Calculated properties

Q: What does HISS give for the Cl dopant at the O site of amorphous Ga-Zn-O with cation ratio Ga:Zn = 1:5 (relative to half a molecule each of Cl2 and O2, electron chemical potential at the CBM, O site with original nearest neighbours Ga at 1.80, 1.82 Å and Zn at 1.96 Å) (remark: a learned potential made the glass; not checked against measurements; one site in one model)?
A: The E_f (q = +1) is 3.73 eV.